First-principles data

r2SCAN+rVV10 predicts that the reaction Mo(CO)6 → Mo(CO)5* + CO at a full inhibitor layer of hexafluoroacetylacetone (enol) (bound by Hhfac + NH2* → C5HO2F6* + NH3; 1.7 per nm²) on a-Si3N4 slab terminated by NH2 (4.3 nm⁻²) and NH (4.3 nm⁻²) (supercell area of 1.16 nm²) (remark: not checked against measurements; its edge-sharing tetrahedra may be unusually reactive; one patch of a glass that a learned potential made; the slab has a lower form) has a transition-state energy (relative to the separated reactants) of 1.52 eV, an activation barrier (from the adsorbed state) of 2.05 eV, a shift of the transition-state energy by the inhibitor (inhibited less uninhibited surface, each at its best site) of 0.98 eV, a reaction energy (from the separated reactants to the adsorbed products) of 1.35 eV and a reaction energy (from the separated reactants to the separated products) of 1.10 eV. r2SCAN+rVV10 predicts that the reaction [C5H14NSi]* + AlCl3 → Cl* + [C5H14NSi]AlCl2* at a full inhibitor layer of (dimethylamino)trimethylsilane (bound by SiMe3(NMe2) → SiC5H14N* + ½ H2; 2.0 per nm²) on clean W(110) (supercell area of 1.48 nm²) (remark: not checked against measurements; a higher saddle may lie on the way; from a constrained structure, not a true saddle) has a transition-state energy (relative to the separated reactants) of 0.29 eV and an activation barrier (from the adsorbed state) of 1.69 eV. rev-vdW-DF2//r2SCAN+rVV10 predicts that the reaction Ru(dmbd)(CO)3 → Ru(dmbd)(CO)2* + CO (Ru(dmbd)(CO)3 = tricarbonyl(2,3-dimethylbutadiene)ruthenium) at a full inhibitor layer of (dimethylamino)trimethylsilane (bound by SiMe3(NMe2) + H* → SiC3H9* + C2H7N; 2.8 per nm²), less one molecule per cell, on amorphous SiO2 surface bearing 4.1 OH groups per nm² (supercell area of 1.45 nm²) (remark: not checked against measurements; from a constrained structure, not a true saddle; one patch of a glass that a learned potential made; the constraint may raise the top; the slab has a lower form; the true top may be higher) has a transition-state energy (relative to the separated reactants) of 2.35 eV and an activation barrier (from the adsorbed state) of 2.92 eV. r2SCAN+rVV10 predicts that the reaction O-H* + Hf(MeCp)2Me(OMe) → O-Hf(MeCp)2Me* + MeOH (Hf(MeCp)2Me(OMe) = methoxo(methyl)bis(methylcyclopentadienyl)hafnium) at a full inhibitor layer of aniline (bound by aniline + OH* → C6H6N* + H2O; 4.2 per nm²), less one molecule per cell, on amorphous HfO2 surface bearing 6.7 OH groups per nm² (supercell area of 1.19 nm²) (remark: not checked against measurements; a surface atom is drawn up, over an unknown barrier; an unconfirmed saddle; one patch of a glass that a learned potential made) has a transition-state energy (relative to the separated reactants) of 1.27 eV, an activation barrier (from the adsorbed state) of 2.18 eV and a shift of the transition-state energy by the inhibitor (inhibited less uninhibited surface, each at its best site) of 1.98 eV. r2SCAN+rVV10 gives the reaction MoCl5 → MoCl4* + Cl* at a full inhibitor layer of butyltrihydroxysilane (bound by Si(nBu)(OH)3 → SiC4H11O3* + ½ H2; 5.6 per nm²), less one molecule per cell, on TiN (100), bare (supercell area of 1.78 nm²) (remark: not checked against measurements; an unconfirmed saddle) a transition-state energy (relative to the separated reactants) of -1.38 eV and a shift of the transition-state energy by the inhibitor (inhibited less uninhibited surface, each at its best site) of 4.25 eV. optB88-vdW//r2SCAN+rVV10 predicts that the reaction [C2H5O]* + Mo(NtBu)2(NMe2)2 → NMe2* + [C2H5O]Mo(NtBu)2(NMe2) (Mo(NtBu)2(NMe2)2 = bis(tert-butylimido)bis(dimethylamido)molybdenum) at a full inhibitor layer of ethanol (bound by EtOH + OH* → C2H5O* + H2O; 5.4 per nm²), less one molecule per cell, on amorphous Al2O3 surface bearing 7.2 OH groups per nm² (supercell area of 1.11 nm²) (remark: not checked against measurements; from a constrained structure, not a true saddle; one patch of a glass that a learned potential made; the constraint may raise the top; the slab has a lower form) has a transition-state energy (relative to the separated reactants) of 0.48 eV. HSE06-D3(BJ)//r2SCAN+rVV10 predicts that the reaction Ru(EtCp)* + H2 → RuH* + EtCpH on amorphous TiO2 surface with 4.1 OH groups per nm² after bis(ethylcyclopentadienyl)ruthenium reacts with O-H* to form O-Ru(EtCp)* and release ethylcyclopentadiene (supercell area of 1.46 nm²) (remark: not checked against measurements; a lower path may exist; one patch of a glass that a learned potential made; the saddle may be that of another motion) has a transition-state energy (relative to the separated reactants) of 3.66 eV. optB88-vdW//r2SCAN+rVV10 gives the reaction SiH(NMe2)3 → Si(NMe2)3* + H* (SiH(NMe2)3 = tris(dimethylamino)silane) at a full inhibitor layer of (dimethylamino)trimethylsilane (bound by SiMe3(NMe2) → SiC5H14N* + ½ H2; 1.9 per nm²) on clean Ru(0001) (supercell area of 1.57 nm²) (remark: not checked against measurements; from a constrained structure, not a true saddle; the inhibitors move aside, over an unknown barrier; the top may be a constrained point on the way into the layer) a transition-state energy (relative to the separated reactants) of -0.22 eV. rev-vdW-DF2//r2SCAN+rVV10 gives the reaction HfCl4 → HfCl3* + Cl* at a full inhibitor layer of trimethoxy(propyl)silane (bound by Si(nPr)(OMe)3 → SiC6H15O3* + ½ H2; 1.8 per nm²) on clean Pt(111) (supercell area of 1.67 nm²) (remark: not checked against measurements; the top may be a constrained point on the way into the layer) a transition-state energy (relative to the separated reactants) of -0.51 eV and a shift of the transition-state energy by the inhibitor (inhibited less uninhibited surface, each at its best site) of 0.69 eV. optB88-vdW//r2SCAN+rVV10 gives the reaction HfCp2Cl2 → Hf(C5H5)2Cl* + Cl* (HfCp2Cl2 = dichlorobis(cyclopentadienyl)hafnium) on bare TiSi2(001) in the C54 phase (supercell area of 1.57 nm²) (remark: r2SCAN+rVV10 missed its lab check on barriers; the slab has a lower form) a transition-state energy (relative to the separated reactants) of -1.88 eV. rev-vdW-DF2 on r2SCAN+rVV10 geometries gives the reaction Si-N + H2 → Si-H + H-N of one molecule with one Si-N bond in amorphous SiCN:H dielectric whose H atomic fraction is 39% (represented by Si36N22C28H54) (for one typical Si–N bond of length 1.77 Å, Si bound to 1 N and 3 C, departing N bound to 3 Si, Si–N–Si angles of 113° and 119° to this bond) (remark: barely checked against measurements; the glass is a bond-switching model; probably about 0.2 eV too low, to judge by coupled cluster on molecules; the highest of 2 saddles) a transition-state energy (relative to the free gas and the empty glass) of 2.54 eV and an activation barrier (from the molecule's lowest state beside the bond) of 2.65 eV.